DFT results

formula & symmetry & theory & remark & bulk modulus [GPa] \\
\hline
ScAu$_{3}$Al$_{2}$ & P4/mmm & PET-MAD-S 1.6 (machine-learned potential) & - & 111 \\
Y$_{2}$TeS & R$\bar{3}$m & SevenNet-l3i5 (machine-learned potential) & - & 70 \\
Zr$_{2}$ZnGa & P4/mmm & DFT (PBEsol) & - & 114 \\
NbMoVCrC$_{2}$ & P4mm & hybrid DFT (HSE06) & - & 289 \\
Ti$_{3}$Ir$_{2}$Pt & P4/mmm & DFT (PBEsol) & - & 235 \\
Li2RbPS4 & I-42m & DFT (PBEsol) & - & 31 \\
CaAu$_{2}$Se$_{2}$ & P$\bar{3}$m1 & DFT (LDA) & - & 60 \\
BeZn$_{4}$Se$_{4}$Te & Imm2 & DFT (PBEsol) & - & 64 \\
CoNiCu & P3m1 & MACE-MPA-0 (machine-learned potential) & - & 172 \\
KRbCu$_{2}$ZrTe$_{4}$ & P2 & SevenNet-l3i5 (machine-learned potential) & - & 21 \\
SrCaMn$_{4}$P$_{4}$ & Cmmm & DFT (r2SCAN) & doubtful: it relaxed to a cell whose proportions differ from the given one's by over 8% & 86 \\
ScAgS$_{2}$ & P$\bar{4}$2$_{1}$m & DFT (PBEsol) & - & 81 \\